DFT results

## NiPt [R-3m]
DFT (PBE) results
volume: 13.6 Å³/atom

## La$_{3}$Al$_{11}$ [C2/m, No. 12], neutral Al-site vacancy ($\mathrm{V_{Al}}$) (10-fold site), simulation box of 28 atoms
r2SCAN meta-GGA results
density of states within about 0.4 eV of the Fermi level: 0.339 states/eV per atom

## Mn$_{3}$Ir, thin film exposing the (0001) face, film thickness ~8 Å
DFT (PBEsol) results
lattice constant a: 5.115 Å
mean distance to the nearest neighbour: 2.354 Å
height between the outermost atoms: 5.981 Å

## (100)-oriented TiIrO$_{4}$ surface [Cmmm, No. 65], film 6.4 angstroms in thickness
DFT-LDA results
surface energy: 1.53 J/m2

## CaCdZn$_{2}$Br$_{8}$ [P$\bar{1}$, No. 2]
PBE+D3(BJ) results
computed band gap: 2.89 eV

## NbW2Mo3 [Cmm2], (010) surface, 6.8 Å film
DFT (PBE) results
mean distance to the nearest neighbour: 2.705 Å
distance between the film's outermost nuclei: 4.693 Å
shortest distance between two atoms: 2.666 Å

## SnSi$_{7}$ [Pm, No. 6], neutral Si-site vacancy ($\mathrm{V_{Si}}$) (site 5 of 14), 32-atom simulation cell, Sn-rich chemical potentials
DFT (PBE) results
defect formation energy: 2.00 eV

## (11$\bar{2}$0)-oriented CoPt surface [R$\bar{3}$m, No. 166], film 6.6 angstroms in thickness
DFT (PBEsol) results
remark: doubtful: it includes the strain energy of another functional's geometry
surface energy: 2.65 J/m2

## (11$\bar{2}$0)-oriented SnGeSeTe surface [R3m, No. 160], film 6.4 angstroms in thickness
vdW-DF-C09 results
electron affinity: 4.17 eV

## (010)-oriented B$_{3}$AlP$_{2}$As$_{2}$ surface [Cm, No. 8], film 3.4 angstroms in thickness
HSE06+D3(BJ) results
electron affinity: 3.85 eV

## (001)-oriented B1 InN surface, film 4.6 angstroms in thickness
DFT (PBEsol) results
density of states within about 0.2 eV of the Fermi level: 0.105 states/eV per atom

## (101)-oriented TaP$_{4}$ surface [P4/mmm, No. 123], film 5.4 angstroms in thickness
DFT (PBEsol) results
work function: 4.71 eV